Task: estimate the HSE06@PBE result for tetragonal NaZnAs [P4/nmm, no. 129] (under biaxial strain of -2.25% in the (001) plane).
Answer: calculated band gap 1.2 eV

Task: estimate the r²SCAN result for Al2TaRu3 [P4/mmm].
Answer: elastic stiffness constant C33 417.4 GPa, elastic stiffness constant C44 110.0 GPa, isotropically averaged Drude plasma energy 4.949 eV, ab-plane unscreened plasma frequency 5.066 eV, c-axis unscreened plasma energy 4.708 eV and direction-averaged resistivity scaling figure of merit (ρ_0λ) 14.23 10⁻¹⁶ Ω m²

Q: What does PBEsol give for HgBeS2 [R3m]?
A: The bulk modulus B is 70 GPa.

Task: estimate the PBEsol result for hexagonal TiB₂ [P6/mmm, no. 191] (lattice parameters set to VB₂ values).
Answer: density of electronic states g(E) within roughly 0.2 eV on either side of the Fermi level 0.092 states/eV per atom

Q: What does HSE06 give for rhombohedral NaTaN₂ [R3̄m, no. 166]?
A: The calculated minimum direct energy gap is 2.860 eV.

Task: estimate the HSE06@PBE result for CdTe (+1% equibiaxial strain in (001), other strain components zero).
Answer: calculated minimum direct energy gap 1.353 eV
In experiments on unstrained CdTe (F-43m), the band gap is 1.45 eV (298 K).

Q: What does r²SCAN give for HfMoN2 [P-6m2] (on the lattice of HfNbN2)?
A: The density of electronic states g(E) within roughly 0.2 eV on either side of the Fermi level is 0.597 states/eV per atom, the avg. Fermi velocity v_F is 2.815 10⁵ m/s, the isotropically averaged Drude plasma energy is 3.656 eV, the ab-plane unscreened plasma frequency is 3.756 eV, the c-axis unscreened plasma energy is 3.447 eV and the direction-averaged resistivity scaling figure of merit (ρ_0λ) is 11.75 10⁻¹⁶ Ω m².

Task: estimate the r²SCAN result for L12 PdCu₃ [Pm3̄m, no. 221] (+1.6% equibiaxial strain in (001), other strain components zero).
Answer: wavenumber of the lowest-lying optical phonon at the Brillouin zone centre (negative if imaginary) 135.8 cm⁻¹

Task: estimate the PBEsol result for cubic Rb [Im3̄m, no. 229].
Answer: electron-phonon mass enhancement parameter λ 0.165 and electron mean free path at 300 K 19.06 nm

Task: estimate the PET-OMAD-S (machine-learned potential) result for tetragonal PbSiGe₂ [P4̄m2, no. 115] (remark: without LO-TO splitting).
Answer: highest phonon wavenumber at q = 0 (without LO–TO splitting) 346 cm⁻¹

Q: What does PBEsol give for hexagonal Nb₂CGa [P6₃/mmc, no. 194] (lattice parameters set to Nb₂CP values)?
A: The density of electronic states g(E) within roughly 0.2 eV on either side of the Fermi level is 0.349 states/eV per atom.

Q: What does LDA give for δ-Al3Ni2 [P-3m1]?
A: The ΔH_f is -0.6 eV/atom.
In the lab, Al3Ni2 (P-3m1) shows a formation enthalpy of -283 kJ/mol, or -0.586 eV/atom (δ, 298 K).

Task: estimate the PBEsol result for hexagonal W₂CSi [P6̄m2, no. 187].
Answer: Debye temperature derived from elastic moduli 514.8 K

Task: estimate the r2SCAN+rVV10 result for hexagonal LiAuSn [P6₃/mmc, no. 194].
Answer: density of electronic states g(E) within roughly 0.2 eV on either side of the Fermi level 0.260 states/eV per atom

Q: What does PBEsol give for hexagonal TiTaCo₆ [P6̄m2, no. 187]?
A: The bulk modulus B is 256 GPa.

Q: What does r²SCAN give for vacancy-ordered double perovskite Rb2PtCl6 [Fm-3m]?
A: The bulk modulus B is 16 GPa.